Within r2SCAN meta-GGA, tetragonal cuprous sulfide is found to have a n (E ⊥ c) of 3.376 and a refractive index for polarisation parallel to the c-axis of 3.496.
Within r2SCAN meta-GGA, hexagonal LaNi4B (P6/mmm) is found to have a Drude plasma energy of 3.4 eV, an RMS Fermi speed of 0.37 ×10⁶ m/s, a logarithmic average phonon frequency ω_log of 18 meV, an Allen–Dynes root-mean-square phonon frequency ω_2 of 26 meV, an EPC constant λ × second moment of the phonon energy ⟨ω²⟩ of 180 meV² and an energy below which phonons contribute 50% of the EPC constant λ of 17 meV.
monoclinic CaHfSi2O7 (C2) was studied in r2SCAN meta-GGA, where its SOC-corrected cohesive energy equals 6.76 eV atom⁻¹.
Within r2SCAN + spin-orbit coupling, holes in the valence band of wadeite (K2ZrSi3O9) (remark: The holes are so heavy that they may hop rather than move in bands, which the calculation assumes) is found to have an absolute Seebeck coefficient S(T = 600 K) at doping level N = 1e+18 cm⁻³ of 838 μV/K, an absolute Seebeck coefficient S(T = 600 K) at doping level N = 1e+19 cm⁻³ of 640 μV/K, an absolute Seebeck coefficient S(T = 600 K) at doping level N = 1e+20 cm⁻³ of 442 μV/K and an absolute Seebeck coefficient S(T = 600 K) at doping level N = 1e+21 cm⁻³ of 245 μV/K.
ScGaS3 (Pnma) (at 300 K) was studied in r2SCAN meta-GGA, where its single-grain lattice thermal conductivity κ_l (a axis, 100 nm grain) equals 2.1 W/m·K, its lattice thermal conductivity along the b axis within a single 100 nm grain equals 9.7 W/m·K and its κ_L ∥ c (within one 100 nm grain) equals 2.6 W/m·K.
RuSbO4 (I41md) was studied in r2SCAN and HSE06, where its wavenumber ν̃ of the most intense IR line equals 631 cm⁻¹, its band strength A of the most intense IR absorption equals 1938 km/mol, its total IR intensity equals 3837 km/mol and its maximum polar-mode LO frequency ω_LO equals 741 cm⁻¹.
Within r2SCAN+rVV10, orthorhombic Ag2SnTe3 (Cmc2_1) (300 K) is found to have a wavenumber below which vibrational modes carry 50% of the heat current of 20 cm⁻¹ and a wavenumber below which vibrational modes carry 90% of the heat current of 71 cm⁻¹.
rhombohedral La6PtO12 (R-3) was studied in r2SCAN meta-GGA (remark: without LO-TO splitting), where its highest optical phonon frequency at Γ equals 612 cm⁻¹.